First-principles data

[PBEsol] antipolar orthorhombic Pbca ZrO2 with a silicon cation fraction of 6.25%, coherent with the (111) plane of the polar phase at 0% biaxial strain, in its own most stable orientation, one SQS supercell (Zr30Si2O64) (remark: not checked against measurements): theoretical band gap E_g (counting any defect levels) = 3.44 eV
[ωB97X-D3(BJ)] gaseous CFCl⁻, doublet, anion of: chlorofluoromethylene: zero-point vibrational energy (ZPVE) = 0.103 eV
[HSE06 (relaxed in HSE06)] interstitial molecular H2 in low-density amorphous InGaZnO4 (ρ = 5.53 g/cm³), E_F = E_CBM, with respect to H2(g) (remark: a learned potential made the glass; not checked against measurements): formation energy SD across sites bordering voids (H2 undissociated, charge state 0) = 0.06 eV
[ωB97M-V/C-PCM//B3LYP-D4] aqueous-phase hydrolysis of the Ti-O linkage by water in the TiF3-OTi(OH)3 cluster representing TiO2, hydrolysis in pure H₂O, 3 explicit waters in addition to the reactants (remark: this method missed its lab check; includes the metal's uptake of water; the metal may hold too few waters; forms with a further bridge, which can be much lower, were left out): ΔG_RC relative to isolated reactants (T = 25 °C) = -51.2 kJ mol⁻¹, Gibbs free energy of activation for Ti–O bond cleavage at 25 °C relative to the separated reactants = 12.8 kJ mol⁻¹, ΔG of the product complex vs. separated reactants (25 °C) = 4.9 kJ mol⁻¹
[r2SCAN with semicore states] amorphous In-Ga-Zn oxide (In:Ga:Zn = 2:3:1), In atom (bonded to 6 O at 2.03 to 2.62 Å), defect-free, quenched sample 2 (remark: such values missed their lab check, which had only other elements; a learned potential made the glass): ¹¹⁵In quadrupolar coupling constant C_Q = -281 MHz
[LAK on r2SCAN geometries] a-InGaZnO (In:Ga:Zn = 5:1:3), In atom (bonded to 5 O at 2.12 to 2.22 Å), pristine, quenched model 4 (remark: such values missed their lab check, which had only other elements; a learned potential made the glass): ¹¹⁵In quadrupolar coupling constant C_Q = -182 MHz
[harmonic transition-state theory on RPBE//rev-vdW-DF2] the reaction MoO2Br* → MoO2* + Br* on Mo/N-terminated β-Mo2N(001) (remark: the barrier may be too low, as DFT didn't follow the whole path): base-10 logarithm of the forward reaction rate constant in s⁻¹ at 200 °C = 5.7, base-10 logarithm of the forward reaction rate constant in s⁻¹ at 300 °C = 6.9, base-10 logarithm of the forward reaction rate constant in s⁻¹ at 400 °C = 7.7, base-10 logarithm of the per-site reverse rate constant in s⁻¹ at 300 °C and unit coverages = 2.8
[r2SCAN] O-site N dopant in amorphous InGaZnO (In/Ga/Zn = 1/1/2), O site originally coordinated by Ga (1.90 Å), two Zn (2.08 and 2.25 Å) and In (2.09 Å) (remark: a learned potential made the glass; not checked against measurements, and a related check on crystals missed; one site in one model): O vacancy filling energy relative to ½N2 (q = 0 empty, q = -1 filled, E_F at the CBM, negative if exothermic) = 0.13 eV, O vacancy filling energy relative to ½N2 (q = +2 empty, q = -1 filled, E_F at the CBM, negative if exothermic) = 0.37 eV
[PBEsol on r2SCAN+rVV10 geometries] a free-standing (110) film of 4 cation layers cut from non-polar orthorhombic (Pbcn) ZrO2, indexed on a 5.0 × 5.6 × 5.2 Å cell, with 3 H2O taken up on each face per 39 Å² cell (remark: the same calculation in r2SCAN+rVV10 missed its lab check; the Pbcn crystal isn't quite a minimum; it may have no barrier to the lower form; only metastable): surface energy γ (mean of both faces, relative to the crystal and free H2O at 0 K) = -0.39 J/m2, total-energy change on adsorption per H2O added to the pristine slab (negative if stabilizing) = -1.395 eV
[r2SCAN+rVV10] wurtzite Ga0.75Sc0.25N containing 50 at.% aluminum relative to total cations, fully relaxed, single Al24Sc12Ga12N48 SQS: effective coordination number of Al = 4.0, d_mean(Al), bond length = 1.902 Å, effective coordination number of Ga = 4.0, d_mean(Ga), bond length = 1.955 Å, effective coordination number of Sc = 4.0, d_mean(Sc), bond length = 2.074 Å
[RPBE] Al3Sc(111)/Ti(0001) coincidence interface containing interstitial boron, 0.87 nm² of interface per solute atom, supercell with 1:4 surface cells, rotation angle 0°, in-plane strains in Ti of -1.6% and -1.6% (remark: the same calculation in r2SCAN missed its lab check; an idealized interface, with no sites tried inside the Ti; a lower, rearranged form isn't counted; the conductor would break within itself first): free-surface minus interface segregation energy per solute atom (Rice-Wang, negative = embrittling), with the solute on the Ti fracture surface = -0.56 eV
[B2GP-PLYP-D3(BJ)//ωB97X-D3(BJ)] gas-phase dissociation Ge(SMe)4 → Ge(SMe)3 + SMe (remark: not checked against measurements): BDE at 0 K = 3.14 eV